{"compound": "low-density amorphous InGaZnO4 (4.75 g/cm³)", "system": "In atom (bonded to 5 O; to 6 O without the defect; 3.03 Å from the defect) at an O vacancy (charge +2; the missing O was bonded to 3 In and 1 Ga; nearest metals In at 2.4 Å, In at 2.6 Å, Ga at 2.7 Å, In at 3.0 Å and Zn at 3.6 Å)", "method": "r2SCAN meta-GGA", "remark": "such values missed their lab check, which had only other elements; a learned potential made the glass; the structure isn't a minimum in HSE06; includes a lasting rearrangement of the glass", "¹¹⁵In NQCC (C_Q) [MHz]": 374, "electric-field-gradient (EFG) asymmetry η": 0.43}